First-principles data

Al1 Ge1 O8 Sc3 (space group Cm, No. 8) by LDA (remark: doubtful: it includes the strain energy of another functional's geometry) -> energy of mixing from Al4GeO8 and Sc4GeO8 in the C2/m structure 44.94 meV/atom